DFT results

Al2Ni3Ti in P4/mmm, tetragonal
functional: MS1
mean density of states in a window of roughly ±0.2 eV centred on EF: 0.717 states/eV per atom

Sc2RuPt in P4/mmm
functional: WC
mean density of states in a window of roughly ±0.2 eV centred on EF: 0.255 states/eV per atom

WTi3CN3 in P4/mmm, tetragonal
functional: DFT-r2SCAN
mean density of states in a window of roughly ±0.2 eV centred on EF: 0.437 states/eV per atom

Y3SiC in Pm-3m, cubic, cell parameters taken from Sc3SiC
functional: BEEF-vdW
mean density of states in a window of roughly ±0.2 eV centred on EF: 0.320 states/eV per atom

GaSb3STe5 in R3m, rhombohedral, under 2 GPa
functional: DFT-HSE06
mean density of states in a window of roughly ±0.2 eV centred on EF: 0.069 states/eV per atom

Sr2Zn4AlGaGe2 in Amm2
functional: OFR2
mean density of states in a window of roughly ±0.2 eV centred on EF: 0.235 states/eV per atom

Cr4TaTi in F-43m, cubic, +2% (110) biaxial strain, out-of-plane dimension fixed
functional: HSE03+SOC
mean density of states in a window of roughly ±0.2 eV centred on EF: 0.458 states/eV per atom
energy relative to the unstrained structure: 17.50 meV per atom
mean in-plane stress (negative in compression): 10.10 GPa

CuScY in I4mm, tetragonal
functional: DFT-HSE06
mean density of states in a window of roughly ±0.2 eV centred on EF: 0.621 states/eV per atom
mean magnitude of the group velocity on the Fermi surface: 3.400 10⁵ m/s
Voigt–Reuss–Hill shear modulus: 36.49 GPa
isotropic Young's modulus in the Voigt–Reuss–Hill (VRH) scheme: 91.66 GPa
elastic constant C11: 112.5 GPa
elastic constant C12: 32.26 GPa

RhPtB2 in I-4m2, tetragonal, under 4.5 GPa
functional: DFT-r2SCAN
mean density of states in a window of roughly ±0.2 eV centred on EF: 0.450 states/eV per atom
mean magnitude of the group velocity on the Fermi surface: 5.016 10⁵ m/s

ordered WGe0.5Si1.5 in Amm2, orthorhombic
functional: MS-PBEl
mean density of states in a window of roughly ±0.2 eV centred on EF: 0.104 states/eV per atom

WZrS2Se2 in P3m1, +1.6% biaxial strain in the (0001) plane, other dimensions held
functional: DFT (LDA)
mean density of states in a window of roughly ±0.2 eV centred on EF: 0.313 states/eV per atom

Al3Ge in Fm-3m, cubic
functional: DFT-r2SCAN
remark: doubtful: the k-mesh, or the interpolation on it, may be too coarse
mean density of states in a window of roughly ±0.2 eV centred on EF: 0.352 states/eV per atom
mean magnitude of the group velocity on the Fermi surface: 13.63 10⁵ m/s